Computed values

With HSE06 on r2SCAN geometries, we obtain for an O atom (bonded to 2 Ga and 1 Zn at 1.85 to 2.00 Å) in low-density non-crystalline InGaZnO4 (mass density 4.75 g/cm³) (quenched sample no. 6, free of defects) (remark: such values missed their lab check; a learned potential made the glass) a quadrupole coupling C_Q of ¹⁷O of 4.97 MHz.
With HSE06 on r2SCAN geometries, we obtain for an O atom (bonded to 2 In and 1 Ga; 3.96 Å from the defect) at an O vacancy holding one H (charge -1; as H on metal; the missing O was bonded to 2 In and 1 Ga; nearest metals Ga at 1.6 Å, In at 1.9 Å, In at 2.3 Å, In at 3.2 Å and Zn at 3.3 Å) in a-InGaZnO (In:Ga:Zn = 1:2:1) (remark: such values missed their lab check; a learned potential made the glass; metals trap two of the electrons, and in HSE06 such forms are almost never as stable as charge +1) a quadrupole coupling C_Q of ¹⁷O of 5.81 MHz.
With LAK on r2SCAN geometries, we obtain for an O atom (bonded to 3 In and 1 Zn; 3.73 Å from the defect) at interstitial H (charge +1; as a hydroxyl; nearest metals Zn at 2.3 Å, Zn at 2.3 Å, In at 2.6 Å, In at 2.9 Å and In at 3.0 Å) in a-InGaZnO (In:Ga:Zn = 3:1:2) (remark: such values missed their lab check; a learned potential made the glass) a quadrupole coupling C_Q of ¹⁷O of -2.59 MHz.
With r2SCAN with semicore states, we obtain for an O atom (bonded to 4 In at 2.10 to 2.58 Å) in a-InGaZnO (In:Ga:Zn = 10:1:1) (quenched sample no. 2, free of defects) (remark: such values missed their lab check; a learned potential made the glass) a quadrupole coupling C_Q of ¹⁷O of -2.98 MHz.
With HSE06 on r2SCAN geometries, we obtain for an O atom (neighbours Ga at 1.87 Å (which has 3 O), Ga at 2.00 Å (5 O), Ga at 2.01 Å (5 O), In at 2.42 Å (6 O); 2.38 Å from the defect) at an O vacancy holding one H (charge +1; as H on metal; the missing O was bonded to 3 Ga; nearest metals Ga at 1.7 Å, Ga at 2.0 Å, Ga at 2.2 Å, Ga at 3.5 Å and Ga at 3.5 Å) in a-InGaZnO (In:Ga:Zn = 1:3:2) (remark: such values missed their lab check; a learned potential made the glass) a quadrupole coupling C_Q of ¹⁷O of 3.64 MHz and a field-gradient asymmetry η of 0.84.
With r2SCAN, we obtain for an O atom (bonded to 1 In and 2 Zn at 1.97 to 2.11 Å) in a-InGaZnO (In:Ga:Zn = 1:3:6) (quenched sample no. 3, free of defects) (remark: such values missed their lab check; a learned potential made the glass) a quadrupole coupling C_Q of ¹⁷O of 4.57 MHz and a field-gradient asymmetry η of 0.63.
Calculations on an O atom (bonded to 2 In and 1 Ga at 1.84 to 2.12 Å) in a-InGaZnO (In:Ga:Zn = 2:1:1) (quenched sample no. 7, free of defects) with HSE06 on r2SCAN geometries (remark: such values missed their lab check; a learned potential made the glass) yield a quadrupole coupling C_Q of ¹⁷O of 5.51 MHz.
With LAK on r2SCAN geometries, we obtain for an O atom (bonded to 2 In and 2 Zn at 1.99 to 2.09 Å) in a-InGaZnO (In:Ga:Zn = 1:1:2) (quenched sample no. 2, free of defects) (remark: such values missed their lab check; a learned potential made the glass; the sign means little, as η is near 1) a quadrupole coupling C_Q of ¹⁷O of -1.94 MHz.